Fe4PtPd3 (space group P4/mmm) was studied in DFT-r2SCAN, where its mean density of states in a window of roughly ±0.2 eV centred on E_F equals 0.614 states/eV per atom, its spin polarisation of the electronic states near the Fermi level equals -58.74 % and its maximum local spin moment equals 3.273 μ_B.
Within DFT-HSE06, LuPt2Al (space group Fm-3m) (on the lattice of ScPt2Al) is found to have a mean density of states in a window of roughly ±0.2 eV centred on E_F of 0.326 states/eV per atom and an average v_F of 9.817 10⁵ m/s.
GaPtV (space group P63/mmc, #194) was studied in DFT-PBEsol (remark: not the ground state; doubtful), where its mean density of states in a window of roughly ±0.2 eV centred on E_F equals 1.044 states/eV per atom.
Hg3MgSe3Te (space group Pmm2, #25) was studied in SCAN, where its mean density of states in a window of roughly ±0.2 eV centred on E_F equals 0.387 states/eV per atom.
Ca2CuGaNi3Si (space group P3m1, #156) was studied in DFT-HSE06, where its mean density of states in a window of roughly ±0.2 eV centred on E_F equals 0.410 states/eV per atom.
Mo2VSi2 (space group P4/mbm) (+2.4% biaxial strain in the (001) plane, other dimensions held) was studied in DFT-PBEsol, where its mean density of states in a window of roughly ±0.2 eV centred on E_F equals 0.891 states/eV per atom, its total energy per atom referenced to zero strain equals 22.73 meV atom⁻¹ and its mean in-plane stress (negative in compression) equals 10.58 GPa.
CN4Ta5 (space group R-3m, #166) was studied in DFT-PBEsol, where its mean density of states in a window of roughly ±0.2 eV centred on E_F equals 0.372 states/eV per atom.
Sr3N2 (space group P-3m1) was studied in DFT-HSE06, where its mean density of states in a window of roughly ±0.2 eV centred on E_F equals 0.505 states/eV per atom.